Calculations on the reaction [C2H3O2]* + Mo(cht)(CO)3 → [C2H3O2]Mo(cht)(CO)2* + CO (Mo(cht)(CO)3 = tricarbonyl(cycloheptatriene)molybdenum) at a full inhibitor layer of acetic acid (bound by AcOH + OH* → C2H3O2* + H2O; 3.4 per nm²), less one molecule per cell, on amorphous SiO₂ film surface with an areal OH density of 4.1/nm² (cell footprint 1.45 nm², gas pressure set to 10 Pa) with transition-state theory on ωB97M-V//r²SCAN+rVV10 (remark: not checked against measurements; an unconfirmed saddle; one patch of a glass that a learned potential made; the slab has a lower form; with estimated vibrations) yield a Arrhenius activation energy of the reaction from the adsorbed state (250 °C) of 1.59 eV, a log10 of the rate constant of the reaction from the adsorbed state in s⁻¹ (250 °C) of -2.2, a log10 of the reverse rate constant in s⁻¹ (250 °C) of 7.7 and a log10 of the reaction probability per collision (250 °C) of -13.2.